Crystal & Case & Functional & Average low-frequency dielectric constant at constant strain & Lowest eigenvalue of the clamped static dielectric tensor & Intermediate principal static κ at fixed strain & Maximum principal value of the clamped static dielectric tensor (constant strain) \\
\hline
Y,H-codoped monoclinic ZrO$_2$ (P21/c) with Y on 3.12% of cation sites and H on 1.56% of anion sites & σ = 0, single SQS configuration, Zr$_{31}$YO$_{63}$H & DFT-HSE06 & 19.0 & 16.1 & 19.7 & 21.2 \\
monoclinic HfO$_2$ (space group P21/c) in which lanthanum substitutes for 12.5% of the cations, filling one by one consecutive cation layers normal to b of the polar phase, and 3.12% of the oxygen sites are left empty to compensate & Hf$_{28}$La$_4$O$_{62}$ supercell, zero stress & DFT-HSE06 & 19.2 & 16.8 & 19.7 & 21.2 \\